{"compound": "α-cristobalite SiO2(101) with a single-silanol density of 4.9 nm⁻²", "system": "reaction O-WF5* + H2Se → O-WF4(SeH)* + HF (co-reactant's ligand exchange; following O-H* + WF6 → O-WF5* + HF; the grafted W is bonded to one O of the surface), simulation box cross-sectional area: 1.63 nm2", "method": "transition-state theory on rev-vdW-DF2//r²SCAN+rVV10", "remark": "r2SCAN+rVV10 missed its lab check on barriers; a higher saddle may lie on the way; the products lie above the transition state", "lg(r/s⁻¹) per vacant site for reaction from the gas phase at 100 °C and 1 Torr": -7.8, "lg(r/s⁻¹) per vacant site for reaction from the gas phase at 200 °C and 1 Torr": -6.2, "lg(r/s⁻¹) per vacant site for reaction from the gas phase at 300 °C and 1 Torr": -5.1, "lg(r/s⁻¹) per vacant site for reaction from the gas phase at 400 °C and 1 Torr": -4.4, "common logarithm of the rate coefficient in s⁻¹ for reaction from the adsorbed state at T = 100 °C": -2.4, "common logarithm of the rate coefficient in s⁻¹ for reaction from the adsorbed state at T = 200 °C": 0.0}
{"compound": "Si(100)-(2×1), with one H on each dimer atom", "system": "reaction Si-H* + TaF5 → Si-TaF4* + HF (ligand exchange on a hydrogen-ended surface), 1.18 nm² cell", "method": "transition-state theory on r²SCAN+rVV10", "remark": "not checked against measurements; the products lie above the transition state", "lg(r/s⁻¹) per vacant site for reaction from the gas phase at 100 °C and 1 Torr": -13.3, "lg(r/s⁻¹) per vacant site for reaction from the gas phase at 200 °C and 1 Torr": -10.2, "lg(r/s⁻¹) per vacant site for reaction from the gas phase at 300 °C and 1 Torr": -8.1, "lg(r/s⁻¹) per vacant site for reaction from the gas phase at 400 °C and 1 Torr": -6.6, "common logarithm of the rate coefficient in s⁻¹ for reaction from the adsorbed state at T = 100 °C": -8.9, "common logarithm of the rate coefficient in s⁻¹ for reaction from the adsorbed state at T = 200 °C": -4.3}